DFT results

| Formula | Space group | Case | Functional | μ$_e$ along the field (Monte Carlo) [cm²/Vs] |
|---|---|---|---|---|
| BeAu2O4 | P4/nmm | bands: hse06, direction: fastest, kelvin: 300, field: 100, length: 50 | ensemble Monte Carlo (on r2SCAN's valleys corrected by HSE06) | 220 |